Cs4RbKAs2 (P-6m2) was studied in DFT-PBEsol, where its average volume per atom equals 43.5 Å³ per atom.